Simulation summary

Si vacancy near the pseudomorphic Si0.5Ge0.5/Si(001) interface, depth 2.0 Å in Si (interface 1), site coordinated by 4 Si by HSE06 (remark: one site in one model) → R_min(Si-Si) across the vacancy (charge +1) 2.98 Å, Hirshfeld spin on the main spin-bearing atom, Si, q = +1 0.41 Bohr magnetons